Interstitial O in Li2W2O7 in P-1 was studied in HSE06, where its (2+/+) thermodynamic transition level above the valence band edge equals 1.30 eV, its (2+/+) thermodynamic transition level below the conduction band edge equals 3.81 eV, its (+/0) thermodynamic transition level above the valence band edge equals 1.70 eV, its (+/0) thermodynamic transition level below the conduction band edge equals 3.41 eV, its (0/2-) thermodynamic transition level above the valence band edge equals 3.15 eV and its (0/2-) thermodynamic transition level below the conduction band edge equals 1.96 eV. Within r²SCAN, the (H_i–H_i) defect complex in theta-aluminum(III) oxide in C2/m is found to have a (2+/0) thermodynamic transition level above the valence band edge of 2.53 eV and a (0/2-) thermodynamic transition level above the valence band edge of 4.22 eV.